Compound; Symmetry; Case; Functional; Remark; Result
Pb3SnS4; Amm2; -; r²SCAN+rVV10; -; minimum optical phonon frequency ω_min at the Γ point (imaginary modes negative) -50.44 cm⁻¹
ordered In0.5Al0.5Sb; P3m1; under biaxial strain of -0.75% in the (0001) plane; r2SCAN; -; "a 4.453 angstrom; unit cell dimension c 7.429 angstrom; density 5.016 g/cm3; average nearest-neighbor distance ⟨dNN⟩ 2.712 angstrom; shortest bond length from Sb to its first coordination sphere 2.678 angstrom; longest Sb bond length in the first coordination shell 2.836 angstrom"
ordered Ba0.5Sr0.5HfO3; R3; under 10 GPa pressure; r2SCAN; -; calculated electronic band gap 5.2 eV
BeHgCdTe3; Imm2; -; GAM; -; minimum optical phonon frequency ω_min at the Γ point (imaginary modes negative) 24.07 cm⁻¹
La6SbAs2Te3; C2/m; -; PBEsol; -; volume 31 Å3/atom
La3PAs2; Immm; -; PET-OMAD-S (machine-learned potential); -; K0 74 GPa
Hf3TiCN3; P4mm; -; LDA; doubtful: it includes the strain energy of another functional's geometry; formation energy per atom -1.9 eV per atom
MgTa3B8; P6/mmm; -; PBEsol; -; K0 249 GPa